Compound  System  Method  Remark  log10(R_Ru(0001)/R_ZrO2) for uptake at 150 °C  log10(R_Ru(0001)/R_ZrO2) for uptake at 250 °C  log10(R_Ru(0001)/R_ZrO2) for uptake at 350 °C
clean Ru(0001) vs. hydroxylated m-ZrO2(-111) with 4.5 bridging OH/nm²  initial uptake of bis(ethylcyclopentadienyl)ruthenium with no inhibitor, at 10 Pa precursor  transition-state theory on r2SCAN+rVV10 (no better than guessing on published processes)  this method missed its lab check on sticking probabilities; first steps on ideal surfaces, not a film's selectivity; this approach missed its lab check on selectivity; uptake on Ru(0001) may be too high; uptake on ZrO2 may be too high  15.7  13.8  12.5